Simulation summary

At the vdW-DF3-opt2 level, GaB5N6 in P-62m, no. 189 (remark: doubtful: the cell and its end members may not have kept one structure) shows a ΔH_mix relative to BN (P-6m2) and GaN (P-6m2) of 151.7 meV atom⁻¹.
At the RPA@r²SCAN level, GaB2N3 in Amm2, no. 38 (remark: doubtful: the cell and its end members may not have kept one structure) shows a ΔH_mix relative to BN (P-6m2) and GaN (P-6m2) of 106.1 meV atom⁻¹.